Simulation summary

At the r2SCAN level, Cu2ZnSnTe3Se [Cm] shows a ρ_calc of 5.90 g cm⁻³ and a cohesive energy E_c of 3.04 eV per atom. According to r2SCAN, the (111) facet of Zr5N2 [No. 15] has a surface formation energy of 2.07 J m⁻².